[r2SCAN+rVV10] LiCrP₂Se₆ [C2, monoclinic]: electron effective mass m* (in-plane) = 3.7 m₀, DOS effective mass m_d* of the conduction band = 2.7 m₀, N_c at 300 K = 1.1e+20 per cm³, separation between the lowest conduction band and the next one of the same spin = 0.22 eV, energy offset to the CBM of the other spin channel = 0.27 eV, effective hole mass = 1.4 m₀
[r2SCAN+rVV10] PaCl₃ (protactinium chloride) [Cmcm, orthorhombic]: electron effective mass m* (in-plane) = 1.3 m₀, DOS effective mass m_d* of the conduction band = 7.4 m₀, N_c at 300 K = 5e+20 per cm³, separation between the lowest conduction band and the next one of the same spin = 0.00 eV, effective hole mass = 36 m₀, in-plane hole mass = 24 m₀
[r2SCAN+rVV10] CmSeI [Pmmn, orthorhombic]: electron effective mass m* (in-plane) = 3.1 m₀, DOS effective mass m_d* of the conduction band = 7.7 m₀, N_c at 300 K = 5.4e+20 per cm³, separation between the lowest conduction band and the next one of the same spin = 0.00 eV, effective hole mass = 0.69 m₀, in-plane hole mass = 0.49 m₀
[r2SCAN+rVV10] DySI [Pmmn, orthorhombic]: electron effective mass m* (in-plane) = 0.75 m₀, DOS effective mass m_d* of the conduction band = 1.3 m₀, N_c at 300 K = 3.6e+19 per cm³, spacing of the two lowest CBs = 0.14 eV, effective hole mass = 0.93 m₀, in-plane hole mass = 1.1 m₀